| formula | symmetry | system | functional | result |
|---|---|---|---|---|
| barium bismuth tantalum oxide Ba₂BiTaO₆ | R-3, #148 | Sr-on-Ta substitution, 1 of 4 replaced | r2SCAN | lattice constant a 6.118 Å; lattice constant c 14.84 Å; mean distance from the doped site to its 6 nearest neighbours 2.335 Å; change in volume per atom 1.641 % |
| tantalum niobium carbide Ta₄NbC₄ | I4/m, #87 | - | r2SCAN | lattice constant a 6.993 Å; lattice constant c 4.475 Å; density 13.12 g/cm³; mean distance to the nearest neighbour 2.139 Å; shortest distance between two atoms 2.128 Å |